Simulation summary

Crystal; Symmetry; Method; Remark; Orientationally averaged effective hole mass (harmonic average) [m₀]
monoclinic B₄SbAsP₂; No. 6; GGA-PBEsol; doubtful: the gap is so narrow that the bands may be inverted; 0.340